Computed values

## B19 VPt [Pmma, #51]
r²SCAN results
density of states within about 0.2 eV of the Fermi level: 0.969 states/eV per atom
mean Fermi velocity: 3.252 10⁵ m/s

## Co$_4$Ni [Immm, #71]
PET-OMat-S (machine-learned potential) results
bulk modulus: 170 GPa

## TiWMoCo [Imm2, #44]
r²SCAN results
net moment: 0.4 μB/atom

## Mn3Fe2Co [Pm]
GGA-PBEsol results
lattice constant a: 2.397 Å
lattice constant b: 3.924 Å
lattice constant c: 6.794 Å
density: 8.716 g/cm³
mean distance to the nearest neighbour: 2.383 Å
β of the conventional cell: 90.37 °

## ordered In$_{0.25}$Ga$_{0.25}$Al$_{0.5}$P$_{0.5}$Sb$_{0.25}$As$_{0.25}$ [Cm, #8], under biaxial strain of -2% in the (010) plane
r²SCAN results
volume: 24 Å³/atom

## Cu$_4$Zn$_3$ [Immm, #71]
r²SCAN results
volume: 12 Å³/atom

## Ba$_5$Mg [Cmmm, #65]
GGA-PBEsol results
transverse speed of sound in a polycrystal: 1.345 km/s
elastic Debye temperature: 120.0 K

## cubic lanthanum titanium trioxide [Pm$\bar{3}$m, #221], external pressure of 4 GPa
HSE results
density of states within about 0.2 eV of the Fermi level: 0.234 states/eV per atom